Computed values

compound & symmetry & theory & result \\
\hline
Cr2CoNi & Pmmm & DFT-r2SCAN & magnetic moment per atom 0.30 μB per atom \\
Na3PuV2S6 & C2/m, #12 & DFT-r2SCAN & normalized first moment of the occupied S 3p projected density of states about the VBM -3.21 eV \\
Mo2MnSnN & P4/mmm, #123 & DFT-r2SCAN & interband imaginary permittivity ε″ at 3 eV 14; interband imaginary permittivity ε″ at 5 eV 10 \\
Mg2In4Ga & P1, #1 & DFT-r2SCAN & Ga 4p orbital occupancy per atom 2.0; occupied Ga 4p band center relative to the Fermi level -3.56 eV \\
VW2Mo2 & R-3m, #166 & DFT-r2SCAN & ε1 at 633 nm -0.04; imaginary dielectric function ε2(633 nm) 27 \\
AgAuF6 & R-3 & DFT-r2SCAN & hole effective mass mh* in the (001) plane 0.65 m_0; hole effective mass along the c axis 0.94 m_0 \\
Sr2AuSb2 & C2/m & r2SCAN+rVV10 & DOS(EF) (with SOC) 0.07 per eV per atom \\
CaAu2SiTe4 & I222, #23 & r2SCAN+rVV10 & bandgap pressure coefficient αP -291 meV/GPa; calculated ∂Eg/∂(ln V) 6.55 eV; calculated change in the smallest direct energy gap per unit volumetric strain 6.55 eV; B 22.5 GPa \\